hydroxylated monoclinic HfO2(-111), with 2.3 terminal OH, 2.3 bridging OH and 2.3 H2O per nm², C atom (in C9H21O3Ti; bonded to H, O and 2 C; one of 3 alike) of the adsorbed product of the step O-H* + Ti(OiPr)4 → O-Ti(OiPr)3* + iPrOH, coverage 0.76 per nm²
functional: HSE06 ΔSCF on r2SCAN+rVV10 geometries
remark: not checked against measurements; the product may have lower forms
core-level C 1s binding-energy shift (relative to C bonded to H, O and 2 C in gaseous Ti(OiPr)4): -0.72 eV

clean (010) surface of β-Ga2O3, C atom (bonded to 3 H and Si; one of 3 alike) of intact adsorbed SiMe3Cl, surface concentration Γ = 0.73 nm⁻²
functional: r2SCAN ΔSCF on r2SCAN+rVV10 geometries
remark: not checked against measurements; the surface is metastable, as it has a lower form; at best metastable, as a reacted form is lower
ΔEB(C 1s) relative to C bound to one Si and 3 H in gaseous (CH3)3SiCl: 0.68 eV
ΔEIS(C 1s) relative to C bonded to 3 H and Si in gaseous SiMe3Cl: 1.49 eV
final-state (screening) part of the C 1s shift relative to C bonded to 3 H and Si in gaseous SiMe3Cl: -0.81 eV

C (Fd-3m), As on C's site next to Mg on C's site, charge +1, atom: C with 3 C at 1.48 to 1.65 Å, 1 Mg at 1.84 Å and 1 As at 2.32 Å, 1.8 Å from the defect
functional: HSE06 ΔSCF on r2SCAN geometries
remark: such values missed their lab check; one k-point can split like atoms by about 0.3 eV
C 1s core-level shift relative to the perfect crystal: -0.83 eV

bare TiN(100), C atom (bonded to H, 2 C and Ru; one of 5 alike) of intact adsorbed (benzene)(1,3-cyclohexadiene)ruthenium, coverage 0.86 per nm²
functional: RPBE ΔSCF on r2SCAN+rVV10 geometries
remark: not checked against measurements; partly dissociated, with a bond stretched by over 18%
core-level C 1s binding-energy shift (relative to C bonded to H, 2 C and Ru in gaseous Ru(C6H6)(chd), a weighted mean over 9 such atoms, after adding the adsorbate-free surface's work function): -2.57 eV

clean (0001) surface of β-Si3N4, C atom (bonded to 3 H and C) of intact adsorbed Pt(MeCp)Me3, surface concentration Γ = 0.67 nm⁻²
functional: PBEsol ΔSCF on r2SCAN+rVV10 geometries
remark: not checked against measurements; the surface is metastable, as it has a lower form; partly dissociated, with a bond stretched by over 18%; at best metastable, as a reacted form is lower
core-level C 1s binding-energy shift (relative to C bonded to 3 H and C in gaseous Pt(MeCp)Me3): 0.32 eV

α-quartz SiO2(10-10) with 7.6 vicinal OH/nm², C atom (in C2H8N, which has no bond to the surface; bonded to 3 H and N; one of 2 alike) of reacted HNMe2 (turned into C2H8N (with H from the slab, with no bond to the surface)), surface concentration Γ = 0.76 nm⁻²
functional: r2SCAN ΔSCF on r2SCAN+rVV10 geometries
remark: not checked against measurements; other products may be lower
ΔBE(C 1s) relative to C bonded to 3 H and N in HNMe2(g): 1.20 eV
initial-state part of the C 1s shift (relative to C bonded to 3 H and N in gaseous HNMe2): 1.96 eV
final-state (screening) part of the C 1s shift (relative to C bonded to 3 H and N in gaseous HNMe2): -0.76 eV

clean (001)-oriented monoclinic ZrO2 surface, C atom (in C2H5O; bonded to 2 H, O and C) of reacted EtOH (split into C2H5O (on Zr) and H (on O)), surface concentration Γ = 0.93 nm⁻²
functional: r2SCAN ΔSCF on r2SCAN+rVV10 geometries
remark: not checked against measurements; the surface is metastable, as it has a lower form; other products may be lower
ΔBE C 1s vs. C bonded to 2 H, O and C in EtOH(g): -0.70 eV
initial-state part of the C 1s shift (relative to C bonded to 2 H, O and C in gaseous EtOH): 0.77 eV
final-state (screening) part of the C 1s shift (relative to C bonded to 2 H, O and C in gaseous EtOH): -1.47 eV

O(2×2)/Ru(0001) surface with hcp-site O at 1/4 ML coverage, C atom (bonded to H and 2 C) of intact adsorbed 2,2,6,6-tetramethyl-3,5-heptanedione (enol), surface concentration Γ = 0.57 nm⁻²
functional: r2SCAN ΔSCF on r2SCAN+rVV10 geometries
remark: not checked against measurements
core-level C 1s binding-energy shift (relative to C bonded to H and 2 C in gaseous Hthd, after adding the adsorbate-free surface's work function): -0.35 eV
initial-state part of the C 1s shift (relative to C bonded to H and 2 C in gaseous Hthd, after adding the adsorbate-free surface's work function): 1.55 eV
final-state (screening) part of the C 1s shift (relative to C bonded to H and 2 C in gaseous Hthd, after adding the adsorbate-free surface's work function): -1.90 eV

surface-hydroxylated (0001) α-Al2O3 (areal density of bridging OH = 15.3 nm⁻²), C atom (bonded to 3 H and C; one of 6 alike) of intact adsorbed In(acac)3, surface concentration Γ = 0.73 nm⁻²
functional: HSE06 ΔSCF on r2SCAN+rVV10 geometries
remark: not checked against measurements
core-level C 1s binding-energy shift (relative to C bonded to 3 H and C in gaseous In(acac)3): -0.86 eV

pristine GaAs (110) facet, C atom (bonded to 3 H and Pt; C-Pt 2.06 Å; one of 2 alike) of intact adsorbed Pt(MeCp)Me3, surface concentration Γ = 0.74 nm⁻²
functional: r2SCAN ΔSCF on r2SCAN+rVV10 geometries
remark: not checked against measurements; partly dissociated, with a bond stretched by over 18%; a charge-transfer final state, so the main line may lie higher
core-level C 1s binding-energy shift (relative to C bonded to 3 H and Pt in gaseous Pt(MeCp)Me3): -0.85 eV
final-state (screening) part of the C 1s shift (relative to C bonded to 3 H and Pt in gaseous Pt(MeCp)Me3): -1.56 eV

amorphous InGaZnO4 bearing 6.9 OH groups per square nanometer, C atom (bonded to 3 H and In; C-In 2.18 Å) of intact adsorbed (3-dimethylaminopropyl)dimethylindium, surface concentration Γ = 0.86 nm⁻²
functional: PBEsol ΔSCF on r2SCAN+rVV10 geometries
remark: not checked against measurements; one small patch, and a learned potential made the glass; the surface is metastable, as it has a lower form; partly dissociated, with a bond stretched by over 18%; a bond of the surface opens
core-level C 1s binding-energy shift (relative to C bonded to 3 H and In in gaseous InMe2(dmp)): -0.67 eV

bare Si(100) in the p(2×2) buckled-dimer reconstruction, C atom (bonded to N and 3 C) of intact adsorbed Ta(NtBu)(NEt2)3, surface concentration Γ = 0.42 nm⁻²
functional: r2SCAN ΔSCF on r2SCAN+rVV10 geometries
remark: not checked against measurements; at best metastable, as a reacted form is lower
core-level C 1s binding-energy shift (relative to C bonded to N and 3 C in gaseous Ta(NtBu)(NEt2)3): 0.48 eV
initial-state part of the C 1s shift (relative to C bonded to N and 3 C in gaseous Ta(NtBu)(NEt2)3): 1.66 eV
final-state (screening) part of the C 1s shift (relative to C bonded to N and 3 C in gaseous Ta(NtBu)(NEt2)3): -1.18 eV

AlN(10-10), with one OH on each top Al and one H on each top N, C atom (bonded to 3 H and N; one of 8 alike) of intact adsorbed Hf(NMe2)4, coverage 1.08 per nm²
functional: PBEsol ΔSCF on r2SCAN+rVV10 geometries
remark: not checked against measurements; the surface is metastable, as it has a lower form; at best metastable, as a reacted form is lower
C 1s core-level shift (CLS) vs. C bonded to 3 H and N in gas-phase TDMAH, averaged over 8 such atoms: -1.00 eV

bare Cu(111), C atom (bonded to 2 H and 2 C; one of 2 alike) of intact adsorbed BuPO3H2, coverage 0.67 per nm²
functional: r2SCAN ΔSCF on r2SCAN+rVV10 geometries
remark: not checked against measurements
core-level C 1s binding-energy shift (relative to C bonded to 2 H and 2 C in gaseous BuPO3H2, a mean over 2 such atoms, after adding the adsorbate-free surface's work function): -1.20 eV
initial-state part of the C 1s shift (relative to C bonded to 2 H and 2 C in gaseous BuPO3H2, a mean over 2 such atoms, after adding the adsorbate-free surface's work function): 0.55 eV
final-state (screening) part of the C 1s shift (relative to C bonded to 2 H and 2 C in gaseous BuPO3H2, a mean over 2 such atoms, after adding the adsorbate-free surface's work function): -1.75 eV

4H-carborundum, Al_C defect, 4H polytype, charge -1, on the C site with 4 Si at 1.89 Å, atom: C with 4 Si at 1.84 to 1.89 Å, 3.2 Å from the defect
functional: HSE06 ΔSCF on r2SCAN geometries
remark: such values missed their lab check; metastable, as the same atoms form a lower defect
C 1s BE shift referenced to the same crystallographic site in the pristine host: -0.51 eV
C 1s XPS chemical shift vs. the mean of all carbon sites in the defect-free crystal: -0.48 eV

pristine RuAl (110) facet, C atom (bonded to H, C and 2 Co, and to Al of the surface) of intact adsorbed dicobalt hexacarbonyl tert-butylacetylene, surface concentration Γ = 1.00 nm⁻²
functional: r2SCAN ΔSCF on r2SCAN+rVV10 geometries
remark: not checked against measurements; partly dissociated, with a bond stretched by over 18%; at best metastable, as a reacted form is lower
core-level C 1s binding-energy shift (relative to C bonded to H, C and 2 Co in gaseous CCTBA, after adding the adsorbate-free surface's work function): -1.54 eV
initial-state part of the C 1s shift (relative to C bonded to H, C and 2 Co in gaseous CCTBA, after adding the adsorbate-free surface's work function): 0.74 eV
final-state (screening) part of the C 1s shift (relative to C bonded to H, C and 2 Co in gaseous CCTBA, after adding the adsorbate-free surface's work function): -2.28 eV